Sr2PbO4 [Pbam] was studied in derived from HSE06, and from the study of self-trapping (r2SCAN+rVV10, with the carrier's self-interaction removed), with any spin-orbit correction, where its theoretical band gap (including any spin-orbit correction) minus the self-trapped hole level depth equals 1.37 eV.

Mg2NF [I41/amd] was studied in derived from HSE06, and from the study of self-trapping (r2SCAN, with the carrier's self-interaction removed), with any spin-orbit correction, where its theoretical band gap (including any spin-orbit correction) minus the self-trapped hole level depth equals 2.36 eV.

BC18O2F15 [P-1] was studied in derived from HSE06, and from the study of self-trapping (r2SCAN+rVV10, with the carrier's self-interaction removed), with any spin-orbit correction, where its theoretical band gap (including any spin-orbit correction) minus the self-trapped hole level depth equals 4.24 eV.

Cs3(SeH)Se [P21/c] was studied in derived from HSE06, and from the study of self-trapping (r2SCAN+rVV10, with the carrier's self-interaction removed), with any spin-orbit correction, where its theoretical band gap (including any spin-orbit correction) minus the self-trapped hole level depth equals 1.60 eV.

Within derived from HSE06+D3, and from the study of self-trapping (r2SCAN, with the carrier's self-interaction removed), with any spin-orbit correction, Dy3Al5O12 [Ia-3d] (remark: 4f levels left out) is found to have a theoretical band gap (including any spin-orbit correction) minus the self-trapped hole level depth of 4.21 eV.

Within derived from HSE06, and from the study of self-trapping (r2SCAN, with the carrier's self-interaction removed), with any spin-orbit correction, Mg4Nb2O9 [P-3c1] is found to have a theoretical band gap (including any spin-orbit correction) minus the self-trapped hole level depth of 3.21 eV.

InVO4 [Cmcm] was studied in derived from HSE06, and from the study of self-trapping (r2SCAN+rVV10, with the carrier's self-interaction removed), with any spin-orbit correction, where its theoretical band gap (including any spin-orbit correction) minus the self-trapped hole level depth equals 3.53 eV.

Within derived from HSE06, and from the study of self-trapping (r2SCAN+rVV10, with the carrier's self-interaction removed), with any spin-orbit correction, La3N2Cl3 [Cmcm] is found to have a theoretical band gap (including any spin-orbit correction) minus the self-trapped hole level depth of 1.62 eV.

aragonite-type SrCO3 was studied in derived from HSE06, and from the study of self-trapping (r2SCAN+rVV10, with the carrier's self-interaction removed), with any spin-orbit correction, where its theoretical band gap (including any spin-orbit correction) minus the self-trapped hole level depth equals 4.63 eV.

corundum-type Mg4Ta2O9 [P-3c1] was studied in derived from HSE06, and from the study of self-trapping (r2SCAN, with the carrier's self-interaction removed), with any spin-orbit correction, where its theoretical band gap (including any spin-orbit correction) minus the self-trapped hole level depth equals 3.72 eV.

Within derived from HSE06, and from the study of self-trapping (r2SCAN, with the carrier's self-interaction removed), with any spin-orbit correction, Ba2HoCl7 [P21/c] (remark: 4f levels left out) is found to have a theoretical band gap (including any spin-orbit correction) minus the self-trapped hole level depth of 3.42 eV.

NdBi2TiNbO9 [P21] was studied in derived from HSE06, and from the study of self-trapping (r2SCAN, with the carrier's self-interaction removed), with any spin-orbit correction (remark: 4f levels left out), where its theoretical band gap (including any spin-orbit correction) minus the self-trapped hole level depth equals 2.66 eV.

Within derived from HSE06, and from the study of self-trapping (r2SCAN+rVV10, with the carrier's self-interaction removed), with any spin-orbit correction, CO2 [Cmce] is found to have a theoretical band gap (including any spin-orbit correction) minus the self-trapped hole level depth of 7.71 eV.

Within derived from HSE06, and from the study of self-trapping (r2SCAN, with the carrier's self-interaction removed), with any spin-orbit correction, Be2AlO2N [Cmc21] is found to have a theoretical band gap (including any spin-orbit correction) minus the self-trapped hole level depth of 5.05 eV.

Al2SeS2 [Cc] was studied in derived from HSE06, and from the study of self-trapping (r2SCAN, with the carrier's self-interaction removed), with any spin-orbit correction, where its theoretical band gap (including any spin-orbit correction) minus the self-trapped hole level depth equals 2.56 eV.

hexagonal YGaO3 [P63cm] was studied in derived from HSE06, and from the study of self-trapping (r2SCAN, with the carrier's self-interaction removed), with any spin-orbit correction, where its theoretical band gap (including any spin-orbit correction) minus the self-trapped hole level depth equals 2.29 eV.

HfSiO4 [I41/amd] was studied in derived from HSE06, and from the study of self-trapping (r2SCAN, with the carrier's self-interaction removed), with any spin-orbit correction, where its theoretical band gap (including any spin-orbit correction) minus the self-trapped hole level depth equals 5.89 eV.

β-Li3PO4 was studied in derived from HSE06, and from the study of self-trapping (r2SCAN, with the carrier's self-interaction removed), with any spin-orbit correction, where its theoretical band gap (including any spin-orbit correction) minus the self-trapped hole level depth equals 5.40 eV.

BiZrO4 [P-1] was studied in derived from HSE06, and from the study of self-trapping (r2SCAN, with the carrier's self-interaction removed), with any spin-orbit correction, where its theoretical band gap (including any spin-orbit correction) minus the self-trapped hole level depth equals 1.20 eV.

Mg2AsN3 [Cmc21] was studied in derived from HSE06, and from the study of self-trapping (r2SCAN, with the carrier's self-interaction removed), with any spin-orbit correction, where its theoretical band gap (including any spin-orbit correction) minus the self-trapped hole level depth equals 3.20 eV.

Al3BN4 [Cm] was studied in derived from HSE06, and from the study of self-trapping (r2SCAN, with the carrier's self-interaction removed), with any spin-orbit correction, where its theoretical band gap (including any spin-orbit correction) minus the self-trapped hole level depth equals 4.21 eV.

Within derived from HSE06, and from the study of self-trapping (r2SCAN, with the carrier's self-interaction removed), with any spin-orbit correction, cubic Mg3N2 is found to have a theoretical band gap (including any spin-orbit correction) minus the self-trapped hole level depth of 2.14 eV.

Within derived from HSE06, and from the study of self-trapping (r2SCAN+rVV10, with the carrier's self-interaction removed), with any spin-orbit correction, delafossite LaCuO2 is found to have a theoretical band gap (including any spin-orbit correction) minus the self-trapped hole level depth of 2.87 eV.

Within derived from HSE06, and from the study of self-trapping (r2SCAN, with the carrier's self-interaction removed), with any spin-orbit correction, Zr3SnO8 [P-43m] is found to have a theoretical band gap (including any spin-orbit correction) minus the self-trapped hole level depth of 3.94 eV.